Calculated properties

The band of the O-H stretch of weakly hydrogen-bonded OH bonded to Si (one mode per cell) at the reacting site before the step O-Ru(C5H5)* + H2O → O-Ru(OH)* + CpH (earlier: RuCp2 binds at O-H and loses Cp as CpH) on α-cristobalite SiO2(101) with 4.9 single silanols per nm² (1.6 nm² cell) was studied in r2SCAN+rVV10 (remark: such values missed their lab check in r2SCAN+rVV10; rough for a hydrogen-bonded group), where its anharmonic wavenumber (Morse estimate) equals 3476 cm-1.